Computed values

Crystal	Functional	RA [fΩ m²]
Σ11(113) GB in Cu with interstitial O at site 1	r2SCAN (our DFT code, on a learned potential's structure, mesh ang: 28, transmission mesh ang: 130)	1.706
clean Cu Σ3(112) GB	LDA (CP2K, on a learned potential's structure, mesh ang: 28, transmission mesh ang: 130)	0.106
Ru (11$\bar{2}$4) GB + C interstitial (site #3)	r2SCAN (CP2K, on a learned potential's structure, transmission mesh ang: 130)	0.646